When a substitutional Si impurity at the Hf site complexed with a substitutional W impurity at the Hf site in monoclinic HfO$_2$ (total spin moment of 1 μB in the +1 charge state and 2 μB in the 0 charge state, with a metastable structure in the +1 charge state) is calculated with DFT-HSE06 (remark: the carrier changes its orbital on the way; such barriers missed their lab check, and real ones can be far lower), the classical barrier for electron capture at charge state +1 (configuration-coordinate diagram) is 0.59 eV and the nonradiative electron capture barrier in the Marcus approximation, charge state +1 before capture is 0.58 eV. We ran rev-vdW-DF2 on the Si$_2$H$_6$ adsorbate on a tetragonal WSi$_2$(112) slab with Si termination and a pre-existing Cl adlayer of 8.0 atoms nm⁻² (supercell area of 1.24 nm²) (remark: this method missed its lab check on clean surfaces; the surface itself rearranges; the layer has a lower arrangement that the search missed; may include a further rebuilding of the surface) and found that its surface binding energy of the adsorbate, E$_b$ (negative if bound) is -0.32 eV and its change in adsorption energy relative to the clean surface (positive = weaker binding) is 0.07 eV. We ran rev-vdW-DF2 on the reaction Rh(EtCp)(cod)* → Rh(EtCp)* + cod* on Rh(211) precovered with 7.9 O per nm² (1.78 nm² cell, cod: 1,5-cyclooctadiene) (remark: this method missed its lab check on clean surfaces' barriers; the layer rearranges into a higher form than its reference, and a lower one may exist; DFT didn't follow the whole path) and found that its reaction barrier measured from the adsorbed reactant is 1.72 eV and its transition-state energy referenced to the vapour-phase reactant is 0.17 eV. We ran r2SCAN+rVV10 on a short-circuited RuO$_2$(100)/Hf$_{0.5}$Zr$_{0.5}$O$_2$(001)/RuO$_2$(100) capacitor with a polar Pca2_1 film and O-terminated electrodes (10 cation planes thick, ordered alloy, rutile RuO2 strained to fit the film, abrupt single-domain model, polarization counted from cubic fluorite, at the interface that the polarization points away from) (remark: not checked against measurements; the film reconstructed here) and found that its number of contacts from film O to electrode Ru, normalized by interface area is 7.6 per nm², its shortest O(film)–Ru(electrode) distance is 1.82 Å, its average O(film)–Ru(electrode) bond length is 1.91 Å, its number of contacts from film Hf to electrode O, normalized by interface area is 6.3 per nm², its shortest Hf(film)–O(electrode) distance is 2.12 Å and its average Hf(film)–O(electrode) bond length is 2.35 Å. When a substitutional Ag dopant in diamond (C) (charge +1, spin 1, about C3v symmetry, nucleus: C with 4 C at 1.51 to 1.56 Å and 1 Ag at 2.50 Å, 1.51 Å from the atom with the most spin, mean of 3 alike) is calculated with PBEsol on HSE06 geometries, the ¹³C isotropic hyperfine parameter a$_{iso}$ is -5.52 MHz, the dipolar part of the ¹³C hyperfine interaction, (A∥ − A$_{iso}$)/2 is 0.62 MHz and the Voronoi spin population of the atom is 0.003 electrons. We ran r2SCAN+rVV10 on a C atom (in C6H18N3Zr; bonded to 3 H and N; one of 6 alike) of the adsorbed product of the step Zr(NMe2)4 → Zr(NMe2)3* + NMe2* on pristine (10$\bar{1}$0)-oriented slab of wurtzite-phase ZnO (surface coverage 0.75 nm⁻²) (remark: the product may have lower forms) and found that its shortest C-H bond distance is 1.09 Å, its longest C–H bond is 1.10 Å, its carbon–nitrogen bond length is 1.44 Å and its height relative to the topmost heavy atom of the surface before adsorption is 4.8 Å. When interstitial In near the interface of amorphous Al2O3 on amorphous InGaZn4O7 (4.6 Å into the amorphous Al2O3 from interface 1, bonded to 5 O at charge +3, bonded to 1 Al + 3 O at charge +1) is calculated with DFT-r2SCAN (remark: one site in one model; one charge is only metastable; not converged with the cell's size; the same calculation in HSE06 missed its lab check), the (+2/+1) charge transition level above the VBM of amorphous InGaZn$_4$O$_7$ is 1.33 eV. When a substitutional As impurity at the N site complexed with a substitutional B impurity at the Ga site in GaN (μ$_{tot}$(q = +2) = 0 μB, μ$_{tot}$(q = +1) = 1 μB) is calculated with DFT-HSE06 (remark: such values missed their lab check), the reorganisation energy λ for q = +2, starting at the q = +1 equilibrium geometry is 0.74 eV and the reorganisation energy λ for q = +1, starting at the q = +2 equilibrium geometry is 1.97 eV. When a surface Ge atom (bonded to O and 2 Ge, and to O of the adsorbate; 1.6 Å below the adsorbate-free surface's top heavy atom) beside reacted N2O (split into N2 (with no bond to the surface) and O (on Ge)) on Ge(100)(2×1) with 0.5 ML OH and 0.5 ML H paired on each dimer, with OH confined to one side of the row (surface coverage 0.78 nm⁻²) is calculated with HSE06 ΔSCF on r2SCAN+rVV10 geometries (remark: a 3p hole stands in for the 3d one; other products may be lower), the Ge 3d5/2 binding energy (referenced to the vacuum level of the adsorbate-free surface, calibrated to one measured line) is 34.88 eV and the Ge 3d5/2 relative binding energy (substrate line set to zero) is 0.93 eV. We ran rev-vdW-DF2 on the band of the O-H stretch of hydrogen-bonded OH bonded to Si (the higher in wavenumber of 2 such; one mode per cell) at the reacting site after the step O-H* + Si(nPr)(OMe)3 → O-Si(OMe)3* + C3H8 on amorphous SiO2 with 4.1 OH per nm² (1.5 nm² cell) (remark: one small patch, and a learned potential made the glass; the product may have lower forms) and found that its average length of the bonds undergoing the stretching vibration is 0.992 Å. We ran r2SCAN molecular dynamics on the recoil ejection of Ga from the surface of GaAs(110) surface without adsorbates (recoil of an Ga lying 0.66 Å below the topmost atom (3 Ga-As bonds to the surface) at 25° to the outward normal, random open azimuth, 1.35 nm² supercell at 0 K) (remark: not checked against measurements) and found that its estimated asymptotic outward kinetic energy of Ga for an initial recoil energy of 6.752 eV is 0.21 eV, its estimated asymptotic outward kinetic energy of Ga for an initial recoil energy of 7.209 eV is 0.52 eV and its estimated asymptotic outward kinetic energy of Ga for an initial recoil energy of 9.239 eV is 2.20 eV. When the aqueous cleavage of the Ge-Ge bond of GeH2(OH)-GeH3 (a cluster model of germanium) by OH⁻ with N(CH3)4⁺ (3 further explicit waters, etchant at 1 mol/L, its parts already together, associative path) is calculated with LC-ωPBE-D3(BJ)/SMD//B3LYP-D4 (remark: this method missed its lab check), the free energy of the product complex with respect to the isolated reactants at 25 °C is 9.3 kJ mol⁻¹. When a substitutional Al impurity at the Zn site complexed with a substitutional In impurity at the Zn site in ZnSe (charge 0, atom: Al with 4 Se at 2.45 to 2.58 Å and 1 In at 2.76 Å, part of the defect) is calculated with r2SCAN ΔSCF (remark: such values missed their lab check, which had only other elements), the Al 2p binding energy minus that of aluminum substituting for zinc in charge state +1 is -0.81 eV, the initial-state contribution to the Al 2p core-level shift relative to substitutional Al on the Zn site in charge state +1 is -0.56 eV and the final-state contribution to the Al 2p core-level shift relative to Al on the Zn site in charge state +1 is -0.25 eV. We ran HISS on interstitial H near the interface of Al2SiO5 on GaN(0001) (1.8 Å into the amorphous Al2SiO5 from interface 1, the Ga face, (0001), of GaN against Al2SiO5, bonded to 1 O at charge +1, bonded to 1 Si at charge -1) (remark: one site in one model; includes a wider rearrangement of the stack; the H stays a proton, with its electrons on the stack's own atoms; not converged with the cell's size; its depth differs with its charge; the same calculation in HSE06 missed its lab check) and found that its U_eff (q = 0) is -3.67 eV. We ran r2SCAN+rVV10 on tetragonal-phase ZrO$_2$ (P42/nmc) with substitutional nitrogen on 3.12% of the anion sublattice and 1.56% of oxygen sites left empty as compensating vacancies (coherent with the polar phase's (111) plane at 0% biaxial strain, in its own energetically preferred orientation, Zr$_{32}$O$_{61}$N$_2$ simulation cell) (remark: this method missed its lab check) and found that its ΔE vs. polar Pca21 film is 10.9 meV per formula unit. When the gas-phase abstraction Al(C2H5)3 + O → Al(C2H4)(C2H5)2 + OH is calculated with r2SCAN-D4//ωB97X-D3(BJ), the molar reaction enthalpy Δ$_r$H at T = 298 K is -95.0 kJ mol⁻¹. When the elementary step SiH$_3$CH$_3$* → SiH$_2$CH$_3$* + H* on NiSi(111) (Ni/Si termination, CO precoverage 8.6 nm⁻²) (supercell area of 1.16 nm²) is calculated with r2SCAN+rVV10//rev-vdW-DF2 (remark: the same calculation in rev-vdW-DF2 missed its lab check on clean surfaces' barriers; the surface itself rearranges; the layer rearranges into a higher form than its reference, and a lower one may exist), the reverse activation energy relative to the separately adsorbed products is 1.11 eV. We ran DFT-r2SCAN on a substitutional Re impurity at the Al site in AlN (total spin moment of 5 μB in the -1 charge state and 4 μB in the -2 charge state, with a metastable structure in the -2 charge state) and found that its total mass-weighted distortion ΔQ (-1/-2) is 3.75 amu^½ Å and its maximum displacement of any atom between the q = -1 and q = -2 geometries is 0.24 Å. When an orthorhombic (Pca2_1) Hf$_{0.5}$Zr$_{0.5}$O$_2$(001) ferroelectric capacitor with Mo(110) electrodes at zero bias (8-cation-plane ordered-alloy film, bcc Mo electrodes strained to the film's in-plane lattice, abrupt monodomain model, P referenced to cubic fluorite, top electrode's interfacial plane replaced by Al, polarization directed toward the top interface) is calculated with HSE06 band edges on the r2SCAN+rVV10 line-up (remark: this method missed its lab check), the electron SBH at the interface on the tail side of the polarization vector is 1.86 eV, the electron injection barrier at the electrode to which the polarization points is 0.94 eV, the E$_F$ − E$_V$ at the interface that the polarisation points away from is 3.88 eV and the Schottky barrier for holes Φ$_{Bp}$ (P toward the contact) is 4.80 eV. We ran ωB97M-V/SMD//B3LYP-D4 on the first intermediate in the aqueous cleavage of the Si-C bond of SiF3-CH2Si(OH)3 (a cluster model of SiC or SiCO) by F⁻ (3 further explicit waters, etchant at 1 mol/L, associative path; at this point: adduct) and found that its Wiberg bond index of the Si–C bond to the leaving group is 0.73, its IAO charge on the central Si atom is 1.92 e, its IAO partial charge of the leaving carbon atom is -1.20 e and its Wiberg bond index (WBI) for the new Si-O bond is 0.68. When the band of the Mo-O stretch of O bonded to Ga and Mo (mixed with the Ga-O stretch of O bonded to Ga and Mo; one mode per cell) at the reacting site after the step O-H* + MoO2Cl2 → O-MoO2Cl* + HCl on amorphous InGaZnO4 with 6.9 OH per nm² (1.2 nm² cell) is calculated with DFT-PBEsol (remark: not checked against measurements; one small patch, and a learned potential made the glass; the product may have lower forms; rough, from few k-points), the IR band intensity per simulation cell (sum over both field directions parallel to the surface) is 330 km/mol. When an O atom (bonded to 4 In at 2.16 to 2.36 Å) in a-InZnO (In:Zn = 2:1) (quenched, defect-free, sample ID 6) is calculated with LAK on r2SCAN geometries (remark: such values missed their lab check; a learned potential made the glass), the ¹⁷O NMR quadrupolar coupling parameter C_Q is -1.96 MHz. When the reactant complex of the gas-phase ligand exchange Ni(acac)2 + Al(CH3)2Cl → Ni(acac)Cl + Al(acac)(CH3)2 (triplet; acac: acetylacetonate) is calculated with ωB97X-D3(BJ), the Ni–C bond length (additional bond between the reactants) is 2.40 Å, the Ni-C MBO (additional reactant–reactant bond) is 0.28, the Hirshfeld charge of the first reactant fragment is 0.23 e and the net spin population on the first reactant fragment is 1.95. When the removal of one surface atom as H2O(g) on rearranged form of fluorinated α-Al2O3(1-102), with terminal F and bridging F, after adsorbing 4.9 HF per nm² (1.22 nm² supercell) is calculated with RPBE//r2SCAN+rVV10 (remark: not checked against measurements; a rebuilt layer, which a real surface needn't reach; an upper bound), the lowest-energy removal cost among the sites examined, any ligands taken off the surface is 1.50 eV.